At the HSE06+D3(BJ) level, C14H30Cl2N4O8 [P1] (at 3 GPa) shows a calculated band gap of 6.19 eV.
According to MACE-MPA-0 (machine-learned potential), Sc4GaN5 [I4/m] (remark: without LO-TO splitting) has a top zone-centre optical mode of 552 cm^-1.